Computed values

We ran rev-vdW-DF2 on BH adsorbed on Cu(111) (surface cell area 0.9 nm²) and found that its work function at an adsorbate density of 15.5 nm⁻² is 5.46 eV, its average Bader charge per adsorbate at a coverage of 15.5 nm⁻² is -0.09 e, its work function at an adsorbate density of 18.9 nm⁻² is 4.88 eV and its average Bader charge per adsorbate at a coverage of 18.9 nm⁻² is -0.08 e.
When the CHC* adlayer on ε-TaN(10-11) (N termination) (surface cell area 1.12 nm²) is calculated with rev-vdW-DF2 (remark: at best metastable in rev-vdW-DF2), the work function at an adsorbate density of 8.9 nm⁻² is 4.21 eV, the average Bader charge per adsorbate at a coverage of 8.9 nm⁻² is -0.50 e, the work function at an adsorbate density of 10.7 nm⁻² is 3.94 eV and the average Bader charge per adsorbate at a coverage of 10.7 nm⁻² is -0.39 e.
We ran rev-vdW-DF2 on Cl-covered CoSi₂(110) surface with Co/Si termination (atomic Cl adlayer) (surface cell area 1.21 nm²) (remark: lies above a mixture of thinner and denser layers in rev-vdW-DF2) and found that its work function at an adsorbate density of 12.4 nm⁻² is 5.41 eV and its average Bader charge per adsorbate at a coverage of 12.4 nm⁻² is -0.60 e.
When a freestanding [111]-oriented nanowire, 0.47 nm in diameter, of Ag in Fm-3m, no. 225 (7 atoms per unit cell) is calculated with RPBE on rescaled r²SCAN geometries (remark: this method missed its lab check on elements' work functions; run without spin, though it may be magnetic), the work function is 4.34 eV.
When a free-standing 0.48 nm diameter [100] nanowire of RhAl in Pm-3m (4 atoms per repeat, as Al2Rh2) is calculated with PBEsol on rescaled r²SCAN geometries (remark: this method missed its lab check on elements' work functions), the work function is 4.04 eV.
When single Sc atom on free-standing graphene with a six-atom vacancy (one ring removed) whose 6 edge atoms are substituted by O (adsorption site, 66-atom periodic sheet) is calculated with r²SCAN+rVV10, the work function Φ from the vacuum level on the atom's side is 3.23 eV.
We ran rev-vdW-DF2 on CO adsorbed on Mo(111) (surface cell area 1.2 nm²) and found that its work function at an adsorbate density of 7.5 nm⁻² is 5.81 eV, its average Bader charge per adsorbate at a coverage of 7.5 nm⁻² is -0.86 e, its work function at an adsorbate density of 9.2 nm⁻² is 5.99 eV, its average Bader charge per adsorbate at a coverage of 9.2 nm⁻² is -0.75 e, its work function at an adsorbate density of 11.6 nm⁻² is 6.10 eV and its average Bader charge per adsorbate at a coverage of 11.6 nm⁻² is -0.60 e.
We ran rev-vdW-DF2 on the CHC adlayer on the Si-terminated ZrSi₂(021) surface (c < a < b) (surface cell area 0.92 nm²) and found that its work function at an adsorbate density of 1.1 nm⁻² is 4.71 eV, its average Bader charge per adsorbate at a coverage of 1.1 nm⁻² is -2.16 e, its work function at an adsorbate density of 2.2 nm⁻² is 4.49 eV, its average Bader charge per adsorbate at a coverage of 2.2 nm⁻² is -2.17 e, its work function at an adsorbate density of 3.3 nm⁻² is 4.30 eV and its average Bader charge per adsorbate at a coverage of 3.3 nm⁻² is -2.18 e.